Relaxed structures from a DFT study of these cases:
- the reaction C2H5S* → C2H5* + S* at a full inhibitor layer of diethyl disulfide (bound by Et2S2 → 2 C2H5S*; 2.6 per nm²) on bare Mo(110)
- the reaction C2H5S* → C2H4 + SH* at a full inhibitor layer of diethyl disulfide (bound by Et2S2 → 2 C2H5S*; 2.6 per nm²) on bare Mo(110)

They can include metastable forms and reference structures, such as a clean host or a free molecule. Learned potentials proposed many of the starting structures, and made any amorphous part.

A slab (C16H40Mo88S8), relaxed in r2SCAN+rVV10 with the first 44 atoms held:
152
Lattice="12.9631 0 0 -6.1003 11.8623 0 0 0 27.5" pbc="T T F"
Mo 6.482 0 6
Mo 9.15 0.539 6
Mo 11.819 1.078 6
Mo 1.525 1.618 6
Mo 4.194 2.157 6
Mo 6.863 2.696 6
Mo 9.532 3.235 6
Mo -0.762 3.774 6
Mo 1.906 4.314 6
Mo 4.575 4.853 6
Mo 7.244 5.392 6
Mo -3.05 5.931 6
Mo -0.381 6.47 6
Mo 2.288 7.01 6
Mo 4.957 7.549 6
Mo 7.625 8.088 6
Mo -2.669 8.627 6
Mo 0 9.166 6
Mo 2.669 9.706 6
Mo 5.338 10.245 6
Mo -4.957 10.784 6
Mo -2.288 11.323 6
Mo 0 0 8.223
Mo 2.669 0.539 8.223
Mo 5.338 1.078 8.223
Mo 8.007 1.618 8.223
Mo 10.676 2.157 8.223
Mo 0.381 2.696 8.223
Mo 3.05 3.235 8.223
Mo 5.719 3.774 8.223
Mo 8.388 4.314 8.223
Mo -1.906 4.853 8.223
Mo 0.763 5.392 8.223
Mo 3.431 5.931 8.223
Mo 6.1 6.47 8.223
Mo 8.769 7.01 8.223
Mo -1.525 7.549 8.223
Mo 1.144 8.088 8.223
Mo 3.813 8.627 8.223
Mo 6.482 9.166 8.223
Mo -3.813 9.706 8.223
Mo -1.144 10.245 8.223
Mo 1.525 10.784 8.223
Mo 4.194 11.323 8.223
Mo 6.479 0.007 10.439
Mo 1.524 1.62 10.446
Mo 4.177 2.178 10.419
Mo -0.774 3.772 10.395
Mo 4.592 4.844 10.442
Mo 2.29 7.002 10.442
Mo 4.952 7.552 10.432
Mo -0.014 9.179 10.423
Mo 2.689 9.674 10.416
Mo 5.333 10.24 10.441
Mo 9.139 0.532 10.482
Mo 11.814 1.093 10.453
Mo 6.865 2.691 10.46
Mo 9.534 3.223 10.455
Mo 1.893 4.318 10.467
Mo 7.255 5.394 10.466
Mo 9.904 5.929 10.465
Mo -0.383 6.471 10.476
Mo 7.628 8.104 10.46
Mo -2.656 8.641 10.491
Mo -4.963 10.787 10.464
Mo -2.293 11.288 10.483
Mo 1.516 10.707 12.531
Mo 2.667 0.604 12.581
Mo 5.327 1.124 12.568
Mo 10.739 2.205 12.609
Mo 0.372 2.685 12.64
Mo 3.091 3.297 12.647
Mo 8.351 4.255 12.632
Mo -1.94 4.836 12.639
Mo 0.732 5.344 12.578
Mo 3.421 5.919 12.603
Mo 6.159 6.47 12.63
Mo 8.802 7.033 12.639
Mo -1.451 7.579 12.629
Mo 1.136 8.078 12.611
Mo 3.838 8.648 12.644
Mo 6.417 9.103 12.616
Mo 4.142 11.285 12.635
Mo 6.856 11.849 12.587
Mo 8.02 1.58 12.745
Mo 5.674 3.745 12.661
Mo -3.803 9.705 12.83
Mo -1.129 10.291 12.797
S 0.423 11.85 14.31
S 1.913 2.069 14.396
S 6.839 4.991 14.426
S -2.598 6.332 14.413
S 2.612 7.346 14.391
S 7.327 10.354 14.428
S 9.813 0.986 14.473
S -2.351 9.675 14.839
H 10.931 3.494 15.685
H 6.336 7.883 15.729
H 4.132 0.021 15.752
H 3.004 9.897 15.823
H -3.669 11.463 15.757
H -0.114 5.969 15.939
H -0.377 7.71 15.937
H 11.674 1.136 15.957
H 4.638 3.801 16.014
H 2.015 4.54 16.011
H 4.405 5.532 15.975
C -2.674 11.088 15.991
C 6.771 0.11 16.149
C 10.625 1.408 16.098
H 7.034 2.22 16.05
C 6.774 9.939 16.149
C 1.989 2.398 16.223
H 0.405 3.843 16.195
C 6.452 4.934 16.244
C -2.171 6.562 16.206
C 2.921 7.779 16.176
H 1.396 9.292 16.207
H 5.729 10.258 16.175
H 3.994 7.656 16.328
H 7.973 8.152 16.315
H 1.722 11.724 16.293
C 10.455 2.869 16.446
C -0.687 6.773 16.403
C 6.933 8.465 16.437
C 2.455 9.187 16.449
H 5.392 1.74 16.46
H 3.035 2.277 16.511
H 9.398 3.146 16.483
C 1.44 3.77 16.532
C 4.971 4.738 16.464
H -2.752 7.428 16.528
C 6.444 1.501 16.622
H 6.816 5.881 16.642
H 0.051 11.196 16.597
H 1.402 1.602 16.69
H 7.055 4.129 16.664
H -2.542 5.664 16.704
H 10.176 0.746 16.844
H 2.384 7.035 16.77
H 7.359 10.567 16.825
H 10.905 3.086 17.42
C -2.576 10.624 17.433
H 4.729 4.733 17.532
H -0.444 6.804 17.471
H 6.612 8.237 17.459
H 2.601 9.449 17.502
H 1.473 3.97 17.608
H 6.671 1.617 17.686
H -3.333 9.867 17.653
H -1.602 10.179 17.65
H -2.727 11.464 18.119

A slab (C16H40Mo88S8), relaxed in r2SCAN+rVV10 with the first 44 atoms held:
152
Lattice="12.9631 0 0 -6.1003 11.8623 0 0 0 27.5" pbc="T T F"
Mo 6.482 0 6
Mo 9.15 0.539 6
Mo 11.819 1.078 6
Mo 1.525 1.618 6
Mo 4.194 2.157 6
Mo 6.863 2.696 6
Mo 9.532 3.235 6
Mo -0.762 3.774 6
Mo 1.906 4.314 6
Mo 4.575 4.853 6
Mo 7.244 5.392 6
Mo -3.05 5.931 6
Mo -0.381 6.47 6
Mo 2.288 7.01 6
Mo 4.957 7.549 6
Mo 7.625 8.088 6
Mo -2.669 8.627 6
Mo 0 9.166 6
Mo 2.669 9.706 6
Mo 5.338 10.245 6
Mo -4.957 10.784 6
Mo -2.288 11.323 6
Mo 0 0 8.223
Mo 2.669 0.539 8.223
Mo 5.338 1.078 8.223
Mo 8.007 1.618 8.223
Mo 10.676 2.157 8.223
Mo 0.381 2.696 8.223
Mo 3.05 3.235 8.223
Mo 5.719 3.774 8.223
Mo 8.388 4.314 8.223
Mo -1.906 4.853 8.223
Mo 0.763 5.392 8.223
Mo 3.431 5.931 8.223
Mo 6.1 6.47 8.223
Mo 8.769 7.01 8.223
Mo -1.525 7.549 8.223
Mo 1.144 8.088 8.223
Mo 3.813 8.627 8.223
Mo 6.482 9.166 8.223
Mo -3.813 9.706 8.223
Mo -1.144 10.245 8.223
Mo 1.525 10.784 8.223
Mo 4.194 11.323 8.223
Mo 6.479 0.006 10.439
Mo 1.524 1.621 10.446
Mo 4.177 2.179 10.419
Mo -0.774 3.772 10.396
Mo 4.592 4.845 10.443
Mo 2.291 7.002 10.443
Mo 4.952 7.552 10.432
Mo -0.015 9.179 10.423
Mo 2.689 9.675 10.418
Mo 5.334 10.24 10.441
Mo 9.14 0.533 10.483
Mo 11.814 1.093 10.452
Mo 6.865 2.69 10.46
Mo 9.536 3.222 10.452
Mo 1.893 4.319 10.466
Mo 7.255 5.393 10.465
Mo 9.904 5.929 10.465
Mo -0.383 6.471 10.476
Mo 7.628 8.103 10.459
Mo -2.656 8.641 10.491
Mo -4.963 10.787 10.464
Mo -2.294 11.288 10.483
Mo 1.517 10.707 12.53
Mo 2.666 0.604 12.584
Mo 5.327 1.123 12.568
Mo 10.738 2.206 12.61
Mo 0.373 2.685 12.639
Mo 3.093 3.298 12.646
Mo 8.352 4.254 12.623
Mo -1.94 4.836 12.64
Mo 0.731 5.345 12.576
Mo 3.421 5.919 12.605
Mo 6.158 6.471 12.627
Mo 8.803 7.032 12.642
Mo -1.452 7.578 12.629
Mo 1.135 8.077 12.611
Mo 3.841 8.65 12.641
Mo 6.419 9.104 12.615
Mo 4.143 11.286 12.638
Mo 6.855 11.85 12.588
Mo 8.019 1.58 12.742
Mo 5.671 3.744 12.664
Mo -3.805 9.704 12.828
Mo -1.131 10.29 12.799
S 0.42 11.848 14.31
S 1.918 2.077 14.399
S 6.856 4.99 14.414
S -2.593 6.333 14.417
S 2.616 7.354 14.392
S 7.323 10.358 14.429
S 9.814 0.987 14.478
S -2.358 9.678 14.839
H 10.993 3.483 15.672
H 6.356 7.875 15.733
H 4.119 0.022 15.759
H 2.966 9.937 15.793
H -3.682 11.461 15.761
H 11.688 1.114 15.95
H -0.091 6.002 15.926
H -0.375 7.739 15.926
H 7.007 2.243 16.036
H 2.067 4.573 15.968
C -2.685 11.087 15.995
C 6.749 0.133 16.149
C 10.645 1.406 16.096
H 4.685 3.9 16.091
H 4.52 5.64 16.077
C 6.751 9.942 16.143
C 2.026 2.436 16.218
H 0.454 3.895 16.196
C 6.552 4.957 16.246
C -2.153 6.57 16.208
C 2.939 7.822 16.167
H 1.377 9.297 16.198
H 5.699 10.24 16.153
H 4.018 7.73 16.304
H 7.986 8.183 16.32
H 1.7 11.762 16.311
H 5.355 1.761 16.389
C 10.504 2.872 16.435
C -0.671 6.799 16.394
C 6.939 8.473 16.439
C 2.441 9.22 16.431
H 3.076 2.311 16.49
H 9.452 3.17 16.469
C 1.496 3.818 16.514
C 5.075 4.819 16.532
H -2.742 7.428 16.534
C 6.401 1.528 16.595
H 7.142 4.132 16.643
H 6.97 5.89 16.622
H 0.032 11.219 16.602
H 1.441 1.654 16.71
H -2.509 5.666 16.708
H 10.188 0.756 16.848
H 2.432 7.07 16.776
H 7.314 10.586 16.824
H 10.957 3.085 17.409
C -2.587 10.618 17.435
H -0.421 6.833 17.46
H 6.621 8.243 17.461
H 2.59 9.495 17.48
H 1.551 4.037 17.585
H 4.88 4.812 17.609
H 6.586 1.659 17.665
H -3.346 9.862 17.652
H -1.614 10.17 17.65
H -2.737 11.455 18.125

A slab (C14H36Mo88S8), relaxed in r2SCAN+rVV10 with the first 44 atoms held:
146
Lattice="12.9631 0 0 -6.1003 11.8623 0 0 0 27.5" pbc="T T F"
Mo 6.482 0 6
Mo 9.15 0.539 6
Mo 11.819 1.078 6
Mo 1.525 1.618 6
Mo 4.194 2.157 6
Mo 6.863 2.696 6
Mo 9.532 3.235 6
Mo -0.762 3.774 6
Mo 1.906 4.314 6
Mo 4.575 4.853 6
Mo 7.244 5.392 6
Mo -3.05 5.931 6
Mo -0.381 6.47 6
Mo 2.288 7.01 6
Mo 4.957 7.549 6
Mo 7.625 8.088 6
Mo -2.669 8.627 6
Mo 0 9.166 6
Mo 2.669 9.706 6
Mo 5.338 10.245 6
Mo -4.957 10.784 6
Mo -2.288 11.323 6
Mo 0 0 8.223
Mo 2.669 0.539 8.223
Mo 5.338 1.078 8.223
Mo 8.007 1.618 8.223
Mo 10.676 2.157 8.223
Mo 0.381 2.696 8.223
Mo 3.05 3.235 8.223
Mo 5.719 3.774 8.223
Mo 8.388 4.314 8.223
Mo -1.906 4.853 8.223
Mo 0.763 5.392 8.223
Mo 3.431 5.931 8.223
Mo 6.1 6.47 8.223
Mo 8.769 7.01 8.223
Mo -1.525 7.549 8.223
Mo 1.144 8.088 8.223
Mo 3.813 8.627 8.223
Mo 6.482 9.166 8.223
Mo -3.813 9.706 8.223
Mo -1.144 10.245 8.223
Mo 1.525 10.784 8.223
Mo 4.194 11.323 8.223
Mo 11.817 1.093 10.449
Mo 1.525 1.618 10.449
Mo 4.177 2.163 10.411
Mo -0.758 3.769 10.396
Mo 4.603 4.841 10.433
Mo 2.288 6.999 10.436
Mo 4.948 7.554 10.428
Mo -0.018 9.182 10.421
Mo 2.682 9.669 10.412
Mo 5.327 10.233 10.442
Mo 6.491 0.015 10.451
Mo 9.148 0.521 10.481
Mo 6.882 2.704 10.482
Mo 9.52 3.228 10.492
Mo 1.896 4.32 10.459
Mo 7.253 5.402 10.478
Mo 9.901 5.926 10.462
Mo -0.387 6.47 10.475
Mo 7.628 8.111 10.456
Mo -2.65 8.643 10.483
Mo -4.967 10.788 10.463
Mo -2.296 11.289 10.483
Mo 1.498 10.702 12.546
Mo 2.663 0.592 12.602
Mo 5.329 1.105 12.57
Mo 10.787 2.219 12.587
Mo 3.079 3.279 12.606
Mo 5.652 3.735 12.624
Mo -1.912 4.839 12.629
Mo 0.739 5.362 12.596
Mo 3.427 5.904 12.579
Mo 6.143 6.48 12.638
Mo 8.788 7.044 12.591
Mo -1.485 7.569 12.639
Mo 1.115 8.086 12.588
Mo 6.408 9.089 12.605
Mo 4.127 11.249 12.605
Mo 6.867 11.851 12.569
Mo 0.395 2.705 12.653
Mo 3.825 8.623 12.656
Mo 8.378 4.245 12.799
Mo -3.801 9.729 12.837
Mo -1.127 10.282 12.78
Mo 8.035 1.586 12.901
H 8.139 2.947 14.119
S 6.59 0.054 14.337
S 9.909 0.938 14.418
S 1.968 2.065 14.436
S 6.662 5.008 14.441
S -2.721 6.26 14.39
S 2.511 7.257 14.354
S 7.333 10.333 14.409
S -2.324 9.649 14.826
H 11.077 3.379 15.714
H -1.926 11.855 15.737
H 1.835 4.67 15.816
H 7.058 7.737 15.791
H -3.623 11.421 15.817
H 3.638 2.927 15.926
H -0.341 5.564 15.902
H -0.364 7.328 15.933
H 4.916 7.446 16.03
C -2.615 11.054 16.009
C 10.448 1.367 16.138
C 2.587 2.68 16.089
C 6.857 0.036 16.173
H 11.465 0.968 16.194
H 9.399 3.255 16.245
C -2.294 6.425 16.19
C 2.773 7.497 16.18
H 5.818 9.916 16.183
C 6.909 9.861 16.153
H 7.194 2.162 16.302
H 2.679 8.574 16.336
H 1.797 11.584 16.275
C 10.404 2.855 16.398
H 4.194 5.883 16.369
C -0.797 6.432 16.383
H 8.526 8.473 16.412
H -2.751 7.36 16.51
C 7.439 8.486 16.488
C 1.777 3.866 16.554
C 4.12 6.951 16.586
H 0.112 11.11 16.561
H 5.54 1.678 16.652
H 0.726 3.598 16.681
H -2.79 5.586 16.681
H 1.941 6.99 16.671
H 9.805 0.804 16.818
C 6.585 1.392 16.782
H 2.514 1.83 16.771
H 7.326 10.64 16.797
H 10.708 3.062 17.429
H -0.55 6.41 17.45
C -2.444 10.594 17.445
H 2.157 4.242 17.508
H 7.151 8.202 17.504
H -1.477 10.11 17.603
H 4.289 7.103 17.656
H -3.216 9.875 17.726
H 6.808 1.383 17.852
H -2.511 11.444 18.13

A slab (C14H36Mo88S8), relaxed in r2SCAN+rVV10 with the first 44 atoms held:
146
Lattice="12.9631 0 0 -6.1003 11.8623 0 0 0 27.5" pbc="T T F"
Mo 6.482 0 6
Mo 9.15 0.539 6
Mo 11.819 1.078 6
Mo 1.525 1.618 6
Mo 4.194 2.157 6
Mo 6.863 2.696 6
Mo 9.532 3.235 6
Mo -0.762 3.774 6
Mo 1.906 4.314 6
Mo 4.575 4.853 6
Mo 7.244 5.392 6
Mo -3.05 5.931 6
Mo -0.381 6.47 6
Mo 2.288 7.01 6
Mo 4.957 7.549 6
Mo 7.625 8.088 6
Mo -2.669 8.627 6
Mo 0 9.166 6
Mo 2.669 9.706 6
Mo 5.338 10.245 6
Mo -4.957 10.784 6
Mo -2.288 11.323 6
Mo 0 0 8.223
Mo 2.669 0.539 8.223
Mo 5.338 1.078 8.223
Mo 8.007 1.618 8.223
Mo 10.676 2.157 8.223
Mo 0.381 2.696 8.223
Mo 3.05 3.235 8.223
Mo 5.719 3.774 8.223
Mo 8.388 4.314 8.223
Mo -1.906 4.853 8.223
Mo 0.763 5.392 8.223
Mo 3.431 5.931 8.223
Mo 6.1 6.47 8.223
Mo 8.769 7.01 8.223
Mo -1.525 7.549 8.223
Mo 1.144 8.088 8.223
Mo 3.813 8.627 8.223
Mo 6.482 9.166 8.223
Mo -3.813 9.706 8.223
Mo -1.144 10.245 8.223
Mo 1.525 10.784 8.223
Mo 4.194 11.323 8.223
Mo 6.485 0.004 10.436
Mo 1.524 1.614 10.448
Mo 4.173 2.154 10.407
Mo -0.756 3.759 10.396
Mo 4.598 4.839 10.433
Mo 9.903 5.926 10.449
Mo 2.291 7.004 10.443
Mo 4.946 7.558 10.433
Mo 7.621 8.121 10.446
Mo -0.01 9.18 10.426
Mo 2.683 9.685 10.43
Mo 9.156 0.534 10.485
Mo 11.806 1.092 10.468
Mo 6.895 2.706 10.502
Mo 9.533 3.251 10.464
Mo 1.895 4.319 10.458
Mo 7.247 5.405 10.474
Mo -0.383 6.468 10.479
Mo -2.639 8.635 10.469
Mo 5.323 10.241 10.461
Mo -4.971 10.789 10.464
Mo -2.293 11.289 10.469
Mo 8.778 7.062 12.549
Mo 2.685 0.587 12.598
Mo 5.323 1.086 12.599
Mo 0.393 2.687 12.634
Mo 3.081 3.28 12.621
Mo 5.627 3.738 12.617
Mo -1.868 4.815 12.581
Mo 0.752 5.363 12.614
Mo 3.421 5.905 12.576
Mo 6.158 6.463 12.646
Mo 1.109 8.102 12.578
Mo 6.399 9.074 12.613
Mo 1.528 10.771 12.587
Mo 6.878 11.826 12.588
Mo 7.97 1.677 12.676
Mo 10.752 2.171 12.651
Mo -1.496 7.535 12.659
Mo 3.817 8.631 12.661
Mo -1.124 10.261 12.697
Mo 4.145 11.3 12.665
Mo 8.408 4.319 12.844
Mo -3.784 9.714 12.81
H 8.531 2.9 14.004
S -2.905 6.031 14.343
S 2.482 7.254 14.347
S 6.757 0.26 14.365
S 1.948 2.058 14.409
S 7.405 10.253 14.408
S 6.583 4.931 14.451
S 10.313 0.845 14.701
S -2.243 9.538 14.735
H -0.351 0.708 15.508
H -1.729 11.699 15.689
H 2.898 4.542 15.809
H 7.07 7.64 15.79
H -1.078 3.067 15.868
H -3.43 11.304 15.877
C 11.654 0.933 15.977
H 4.771 8.093 15.963
C -2.419 10.91 15.988
H 7.374 2.616 16.111
H 1.176 4.327 16.136
C 7.056 0.489 16.181
C 2.328 2.503 16.172
H -1.582 5.48 16.234
C -2.558 5.965 16.168
C 2.702 7.566 16.164
H 8.67 8.237 16.218
C 7.153 9.762 16.18
H 8.114 0.251 16.304
H 3.351 2.156 16.332
H 5.695 2.162 16.348
H 2.328 8.581 16.312
H 6.082 9.895 16.342
C 2.178 3.987 16.414
H 4.514 6.399 16.351
C 7.606 8.344 16.431
H 9.201 4.207 16.478
H -2.461 7.005 16.485
C 6.722 1.898 16.611
C 11.653 2.306 16.618
C 4.154 7.41 16.551
H 11.42 0.153 16.706
H 2.043 6.86 16.673
H 0.346 11.594 16.676
H 1.649 1.904 16.783
H 8.36 5.712 16.824
H -5.271 10.492 16.788
C 9.322 5.206 16.9
H 10.677 2.536 17.049
H -0.565 2.363 17.418
H -1.157 9.929 17.447
C -2.146 10.388 17.384
H 2.346 4.219 17.471
H 7.425 8.073 17.477
H 4.295 7.631 17.613
H 6.843 2.001 17.693
H -2.879 9.633 17.676
H 9.584 5.107 17.957
H -2.19 11.203 18.113
